At the r2SCAN+rVV10 level, Hf$_3$NbS$_8$ (space group P-3m1) shows a formation energy from the elements of -1.7 eV atom⁻¹. At the SOGGA11 level, CaAuHg$_3$ (space group I4mm) shows a formation energy from the elements of -0.4 eV atom⁻¹. According to PBEsol, Ag$_5$Pt (space group Pmmm) has a formation energy from the elements of 0.0 eV atom⁻¹. At the rVV10 level, Sc$_2$ZrTiAg$_8$ (space group I4/mmm) (remark: doubtful: it includes the strain energy of another functional's geometry) shows a formation energy from the elements of -0.1 eV atom⁻¹. Measurements on SnSe (Pnma) find a formation enthalpy of -21.7 kcal/mol (298 K, hot-zone calorimetry). According to PET-OMAD-S (machine-learned potential), SnSe (space group Cmc21) (remark: doubtful: it includes the strain energy of another functional's geometry) has a formation energy from the elements of -0.4 eV atom⁻¹. At the optB88-vdW level, Ga2GeTe (space group I-42d) (remark: doubtful: it includes the strain energy of another functional's geometry) shows a formation energy from the elements of -0.2 eV atom⁻¹. At the LDA+SOC level, Fr$_2$Se$_2$S (space group Cmc2$_1$) (remark: doubtful: it includes the strain energy of another functional's geometry) shows a formation energy from the elements of -0.8 eV atom⁻¹. At the r2SCAN level, Sr$_2$MnI$_6$ (space group P-31m) (remark: doubtful: it includes the strain energy of another functional's geometry) shows a formation energy from the elements of -1.7 eV atom⁻¹. According to LDA, KAgBiCl6 (space group C2) has a formation energy from the elements of -1.1 eV atom⁻¹. At the LDA level, LaCoNiP$_2$ (space group I-4m2) (remark: doubtful: it includes the strain energy of another functional's geometry) shows a formation energy from the elements of -1.1 eV atom⁻¹. According to PET-MAD-S 1.6+D3(BJ) (machine-learned potential), ScGa2AlN4 (space group I-4) has a formation energy from the elements of -1.2 eV atom⁻¹. At the MS2 level, AlVO$_4$ (space group F-43m) (remark: doubtful: it includes the strain energy of another functional's geometry) shows a formation energy from the elements of -2.6 eV atom⁻¹.